Computed values

| formula | space group | functional | remark | net moment [μB per atom] |
|---|---|---|---|---|
| Mg₄N₅Re | I4, #79 | r2SCAN | - | 0.00 |
| Ce₂CoGe₆ | Amm2, #38 | r2SCAN | the magnetic order is undecided | 0.02 |
| LiCaFeF6 | P312 | r2SCAN | the magnetic order is undecided | 0.00 |
| CoCsO₂ | F4̄3m, #216 | r2SCAN+U | - | 0.25 |
| Ba₃Cl₂Se₂ | R3̄m, #166 | r2SCAN | - | 0.00 |
| Hf₂MnO₆ | P4₂/mnm, #136 | PBE | - | 0.00 |
| HgAl2Se4 | I-42m | r2SCAN | - | 0.00 |
| Rb2CuMnCl6 | I4/mmm | r2SCAN+U+rVV10 | - | 0.40 |
| infinite-layer EuNiO₂ | - | r2SCAN | - | 1.45 |
| AuPTl | C2/m, #12 | r2SCAN+rVV10 | - | 0.00 |
| NiRh2O4 | Imma | r2SCAN | - | 0.00 |
| CoO₆Sb₂Ti | I4̄2d, #122 | r2SCAN+U | - | 0.00 |
| Ga₂Hf₂Sn | Fdd2, #43 | r2SCAN | - | 0.00 |
| PdO(OH) | P21 | HSE06 | - | 0.00 |
| Au₃Zn | I4/mmm, #139 | r2SCAN | - | 0.00 |
| Ag₃Cl₅LiRb | P1, #1 | HSE06 | - | 0.00 |
| BrI₂Pd | C2/m, #12 | r2SCAN+rVV10 | - | 0.00 |
| Al₂C₂Ti₃V | P3m1, #156 | r2SCAN | - | 0.00 |
| Br₉Cs₂K₇ | Amm2, #38 | r2SCAN+rVV10 | - | 0.00 |
| LaBiI6 | P-6 | r2SCAN+rVV10 | - | 0.00 |
| Ba₂O₆SmW | Fm3̄m, #225 | PBE | 4f moments left out | 0.00 |
| Cs3Tl2Cd2F13 | I4/mmm | r2SCAN | - | 0.00 |
| Ca₄O₅Zn | P3m1, #156 | HSE06 | - | 0.00 |
| BiO₆Ra₂Ta | I4/mmm, #139 | HSE06 | - | 0.00 |
| BiClNa₂O₂ | P2/c, #13 | HSE06+D3 | - | 0.00 |
| CaFe₃O₁₂Ti₄ | Im3̄, #204 | PBE | - | 0.00 |
| BCoMg | P4/nmm, #129 | PBEsol | - | 0.00 |
| Ag2ReCl6 | Fm-3m | r2SCAN | - | 0.00 |
| boron oxyfluoride | Pmn2₁, #31 | r2SCAN+D4 | - | 0.00 |
| Zr2H | P-3m1 | r2SCAN | - | 0.00 |
| CrNiRh | P4/mmm, #123 | r2SCAN | the magnetic order is undecided | 0.55 |
| IrLiSi | Pnma, #62 | r2SCAN | - | 0.00 |